tetragonal TiPbO3 (P4mm) was studied in MS2 (remark: doubtful: it includes the strain energy of another functional's geometry), where its formation enthalpy equals -2.45 eV per atom. In experiments on it, the formation enthalpy is -1198.7 kJ/mol (macedonite, 298.15 K).